DFT results

According to r²SCAN, IrRhZn4Si2 [#187] has a computed VBM–CBM gap of 0.00 eV.
According to r²SCAN+rVV10, an iron-for-gallium substitution (Fe_Ga) (site 3 of 3) in Ga3Al4N7 [#8] (site fraction 1/6) has a computed max. energy gap near EF of 1.669 eV and a computed E_gap (HOMO-LUMO) of 1.669 eV.
According to GGA-PBEsol, a gallium-for-aluminum substitution (Ga_Al) in Nb4AlC2 [#63] (site fraction 1/4) (remark: doubtful: it relaxed to a cell whose proportions differ from the given one's by over 8%) has a density of electronic states g(E) within roughly 0.4 eV on either side of the Fermi level of 0.425 states/eV per atom.
According to r²SCAN, Ir substituting for Ru in TaRuP [Pnma] (1 in 8) has a density of electronic states g(E) within roughly 0.4 eV on either side of the Fermi level of 0.329 states/eV per atom.
According to HSE06, a silicon-for-aluminum substitution (Si_Al) in MgSc2Ru4Al [#123] (site fraction 1/4) has a density of electronic states g(E) within roughly 0.4 eV on either side of the Fermi level of 0.664 states/eV per atom.
At the LDA level, the SrLaCoH6(110) surface [#216] (10.3 Å thin film) (remark: doubtful) shows an E_vac − EF of 2.98 eV.
According to HSE06, ScAlN2 [#129] has an atomic volume of 9.9 Å^3/atom.
According to LDA, an aluminum-for-germanium substitution (Al_Ge) in SrRu2Ge2 [#139] (site fraction 1/10) has a density of electronic states g(E) within roughly 0.4 eV on either side of the Fermi level of 0.543 states/eV per atom.
According to HSE06, the La3Ru2Cu4(010) surface [#12] (8.4 Å thin film) has a computed VBM–CBM gap of 0.00 eV.
According to GGA-PBEsol, an aluminum-for-arsenic substitution (Al_As) (site 2 of 2) in La6GeAs3S2 [#2] (site fraction 1/9) has a density of electronic states g(E) within roughly 0.4 eV on either side of the Fermi level of 0.402 states/eV per atom.
According to PET-OMat-S (machine-learned potential), Ta2NiGe [#11] has a compression modulus of 188 GPa.
According to HSE06, MnFe3Ni2 [P4mm] (remark: doubtful: it includes the strain energy of another functional's geometry) has a heat of formation of -0.05 eV/atom.
At the r²SCAN level, BaMoF6 [R-3m] shows a lattice parameter a of 7.516 Å, a unit-cell parameter c of 7.329 Å, a density ρ of 4.825 g cm⁻³, a mean nearest-neighbour distance of 2.060 Å and a smallest interatomic separation of 1.957 Å.
According to PET-OMAD-S (machine-learned potential), Sc3Se2S2 [C2/m] has a heat of formation of -1.90 eV/atom.
At the r²SCAN+rVV10+SOC level, Ba8Pt3Pd2 [#12] (remark: doubtful: it includes the strain energy of another functional's geometry) shows a heat of formation of -0.55 eV/atom.
At the MACE-MPA-0 (machine-learned potential) level, MnFe [R-3m] shows an atomic volume of 10.7 Å^3/atom.